{"compound": "M'-YTaO4", "space_group": "P2/c", "method": "a fit to the RPA's screening (on r2SCAN's bands)", "inverse screening length [Å⁻¹]": 1.46}
{"compound": "orthorhombic CaHfO3", "space_group": "Pnma", "system": "(121) surface", "method": "DFT-r2SCAN", "surface energy [J/m^2]": 1.48}